r2SCAN+rVV10 shifted to the HSE06 gap predicts that RbDy$_{2}$Cl$_{7}$ in Pnma, #62 has a refractive index at 589 nm (along a) of 1.77, a refractive index at 589 nm (along b) of 1.81 and a refractive index at 589 nm (along c) of 1.80.
r2SCAN+rVV10 predicts that C$_{12}$H$_{11}$ClN$_{4}$O$_{4}$ in P-1, #2 has a nearest neighbours (C–C) of 1.38 Å and a nearest neighbours (C–Cl) of 1.73 Å.